Computed values

formula; symmetry; system; method; remark; result
Sr2Zn4GeSi3; P-4m2; +2% biaxial strain in the (001) plane, other dimensions held; WC; -; "N(E) within ~0.2 eV of E_F 0.213 states/eV per atom; total energy per atom referenced to zero strain 7.624 meV atom⁻¹; ⟨σ_∥⟩ (tension positive) 2.989 GPa"
NbW4Mo; C2/m; -; MACE-MPA-0 (machine-learned potential); -; lowest zone-center optical phonon frequency (negative if imaginary) 147.0 cm^-1
KOsAlH6; P312; -; hybrid DFT (HSE06); -; volume 12 Å³/atom
K2HgTiSe4; I-42m; -; HLE16; doubtful; electron band mass 2.43 m₀